Calculated properties

wurtzite beryllium telluride [P6_3mc] by PBEsol on HSE06 bands + spin-orbit coupling (remark: doubtful) -> hole mobility at 300 K (in the strained plane, on average) 982.3 cm²/(V s) [observed: BeTe (zincblende, F-43m): hole mobility = 20 cm²/(V s) (298 K)]
Sc2CS [R3m] by PBEsol on HSE06 bands + spin-orbit coupling (remark: doubtful) -> hole mobility at 300 K (in the strained plane, on average) 70.65 cm²/(V s), hole mobility at 300 K (normal to the strained plane) 196.5 cm²/(V s)